Simulation summary

We ran DFT-PBE on a (11-20) slab of trigonal AuCuSnBi intermetallic in P3m1, no. 156 (4.4 Å thick film) and found that its work function φ is 4.3 eV. When monoclinic Ge1 Hg4 Se8 Sn1 in C2, no. 5 is calculated with PET-OMAD-S (machine-learned potential), the vt (polycrystal) is 1.527 km/s and the Debye temperature derived from elastic moduli is 168.9 K.